We ran r²SCAN with half a core hole on an O atom (neighbours Ga at 1.87 Å (which has 4 O), Ga at 1.97 Å (4 O), In at 2.27 Å (5 O), In at 2.47 Å (6 O); 1.48 Å from the defect) at an O vacancy (charge +2; the missing O was bonded to 3 Ga; nearest metals Ga at 1.6 Å, Ga at 2.0 Å, Ga at 2.1 Å, In at 2.9 Å and Ga at 3.6 Å) in amorphous indium-gallium oxide (1:5 In:Ga) (remark: such values missed their lab check; a learned potential made the glass) and found that its shift of the onset of the O K-edge absorption (relative to the same atom without the defect) is 0.27 eV and its shift of the centroid of the O K-edge absorption (relative to the same atom without the defect) is -0.35 eV.

We ran r²SCAN on HSE06 geometries on S on O's site in MgO [Fm-3m] (charge +3, spin 1/2, about C1 symmetry, nucleus: O with 6 Mg at 2.07 to 2.14 Å, 5.51 Å from the atom with the most spin) (remark: this charge is never the stable one; in a test radical the isotropic part was over 25% off the all-electron value) and found that its isotropic ¹⁷O hyperfine coupling a is -3.55 MHz and its axial ¹⁷O hyperfine coupling b (A∥ = a + 2b) is -4.66 MHz.

When a Zn atom (bonded to 4 O; 3.16 Å from the defect) at interstitial H (charge -1; as H on metal; nearest metals In at 1.9 Å, In at 2.0 Å, Zn at 2.9 Å, In at 3.1 Å and In at 3.1 Å) in amorphous In-Zn oxide (In:Zn = 2:1) is calculated with HSE06 on r²SCAN geometries (remark: such values missed their lab check; a learned potential made the glass; usually not the lowest form at this charge), the quadrupole coupling C_Q of ⁶⁷Zn is 28.1 MHz.

When the recoil ejection of Cl from the surface of clean Ge(100)-p(2×2) buckled-dimer surface after addition of 6.3 HCl per nm² (single recoil event of 4.796 eV, outermost Cl knocked outward at 0° to the surface normal, 1 Cl-Ge bond to the substrate, 1.28 nm² supercell at 0 K) is calculated with r²SCAN molecular dynamics, the greatest force pulling the Cl back is 2.44 eV/Å, the rise of the Cl at the greatest force is 0.60 Å, the angle of its flight from the normal (as the Cl comes clear) is 30 degrees, the kinetic energy of its lateral motion (as the Cl comes clear) is 0.15 eV, the kinetic energy of the slab (as the Cl comes clear) is 0.40 eV and the largest displacement in the slab (as the Cl comes clear) is 1.39 Å.